Simulation summary

| compound | space group | case | theory | remark | result |
|---|---|---|---|---|---|
| gas-phase reaction VBr4 + H2O → VBr3(OH) + HBr | - | - | r²SCAN-D4//PBE0-D3(BJ) | not checked against measurements | reaction enthalpy at 298 K 14.2 kJ/mol |
| wurtzite CoO(0001) with 5.7 bridging OH per nm² (a model of cobalt's native oxide) | - | reaction O-H* + MoO2Cl2 → O-MoO2Cl* + HCl, 1.40 nm² cell | r²SCAN+rVV10 | this method missed its lab check on barriers; a lower path may exist; a structure isn't fully relaxed; includes a rearrangement of the surface; other bonds change too | activation barrier (from the adsorbed state) 1.45 eV |
| a shorted capacitor of polar (Pca21) Hf0.5Zr0.5O2 (001) between W(110) electrodes | - | 8 cation planes thick, ordered alloy, bcc W strained to fit the film, abrupt single-domain model, polarization counted from cubic fluorite, with La in place of all the outermost cations and 1/2 O removed for each outermost cation at its top interface | LDA on r²SCAN+rVV10 geometries | not checked against measurements | difference between the polarities in the two interfaces' mean electron barrier (polarized up minus down) -0.51 eV; energy difference between the polarities (polarized up minus down) -0.35 J/m² |
| Rh vacancy diffusion along the Σ3(112)[1$\bar{1}$0] symmetric tilt grain boundary in CsCl-type RhAl | - | - | RPBE | not checked against measurements | migration barrier (along [1-10]) 2.58 eV; migration barrier (along [11-1]) 3.17 eV; migration barrier in the easiest direction minus the bulk's -0.61 eV; migration barrier in the easiest direction minus the bulk's, plus the segregation energy -0.74 eV |
| H solute at the Σ5(210)[001] STGB in fcc Ir | - | 1 solute atom per 0.83 nm² | RPBE | only its sign in r2SCAN was checked against measurements; the fracture surfaces are metastable | Rice-Wang change in the work of separation per solute atom (negative if embrittling) (solute at its most stable site on either fracture surface) -0.85 eV |
| low-density non-crystalline InGaZnO$_{4}$ (mass density 4.75 g/cm³) | - | Ga atom (with a share of the trapped electrons; neighbours O at 1.84, 1.87 and 1.90 Å; nearest metal In at 2.61 Å; 1.88 Å from the defect) at an O vacancy (charge 0; the missing O was bonded to 2 In and 1 Ga; nearest metals In at 1.5 Å, Ga at 1.9 Å, Zn at 3.0 Å, In at 3.1 Å and Ga at 3.4 Å) | r²SCAN | not checked against measurements; a learned potential made the glass; includes a lasting rearrangement of the glass; with the core hole its sign may differ | initial-state Ga 1s binding-energy shift (relative to its element's mean in the defect-free film) -0.04 eV; initial-state Ga 1s binding-energy shift (relative to the same atom without the defect) -0.04 eV |
| amorphous gallium-zinc oxide (1:1 Ga:Zn) | - | Zn atom (with a share of the trapped electrons; neighbours O at 1.93, 2.08 and 2.14 Å; nearest metal Ga at 2.41 Å; 3.67 Å from the defect) at interstitial H (charge -1; as a hydroxyl; nearest metals Ga at 2.4 Å, Zn at 2.4 Å, Ga at 2.7 Å, Ga at 2.8 Å and Ga at 2.8 Å) | LAK on r²SCAN geometries | such values missed their lab check; a learned potential made the glass; metals trap two of the electrons, and in HSE06 such forms are almost never as stable as charge +1; includes a lasting rearrangement of the glass | quadrupole coupling C_Q of ⁶⁷Zn -20.1 MHz; field-gradient asymmetry η 0.47 |
| gas-phase dissociation MgMe⁺ → Mg + CH3⁺ | - | - | ωB97M-V//ωB97X-D3(BJ) | not checked against measurements | dissociation energy at 0 K 4.13 eV |
| SiCO glass without hydrogen (carbon content 9 at.%, represented by Si$_{42}$C$_{10}$O$_{64}$) | - | reaction Si-O + NH3 → Si-NH2 + H-O of one molecule with one Si-O bond, one typical bond, r = 1.66 Å, θ(Si–O–Si) = 129°, nearest neighbors of attacked Si: 3 O and 1 C, of leaving O: 2 Si | r²SCAN on r²SCAN+rVV10 geometries | barely checked against measurements; the glass is a bond-switching model; other bonds change too; probably about 0.2 eV too low, to judge by coupled cluster on molecules; includes the molecule's move from another atom, where it may react more easily | activation barrier (from the molecule's lowest state beside the bond) 2.07 eV |
| IrAl | Pm$\bar{3}$m, no. 221 | freestanding 0.21-nm-thick (110)-oriented thin film, 1 monolayer, 300 K, transport along [001] | r²SCAN | not checked against measurements; magnetic here, unlike the bulk, perhaps spuriously | ballistic conductance per width 3.93 G₀/nm; ballistic conductance per cross-sectional area 1.44 ×10¹⁵ S/m²; ratio to the bulk's ballistic conductance per area 4.46; ratio to the bulk's conductivity (at the same constant relaxation time) 2.83; share of the ballistic conductance in the majority spin channel 25 % |
| copper | Fm$\bar{3}$m, no. 225 | interstitial C at the dislocation whose line lies at 60° to its 1/2⟨110⟩ Burgers vector, slip vector 1/2⟨110⟩ on (111), line sense along ⟨110⟩, one defect per 7.6 Å of dislocation length | GGA-PBEsol | - | distance from C to its nearest atom (in the bulk) 1.89 Å; Löwdin charge of C (in the bulk) -1.40 e |
| amorphous gallium-zinc oxide (1:5 Ga:Zn) | - | O vacancy (charge +1; the missing O was bonded to 1 Ga and 2 Zn; nearest metals Ga at 1.7 Å, Zn at 1.9 Å, Zn at 2.0 Å, Ga at 3.1 Å and Zn at 3.2 Å) | LAK on r²SCAN geometries | not checked against measurements; a learned potential made the glass; this form is never the stable one in HSE06 | standard deviation of the whole ESR pattern from In, Ga and H hyperfine splittings 56.3 mT; standard deviation of the whole ESR pattern from In, Ga and H hyperfine splittings (without the nucleus that adds most) 0.5 mT; participation ratio of the spin (as a share of a cell of about 150 atoms) 0.061 |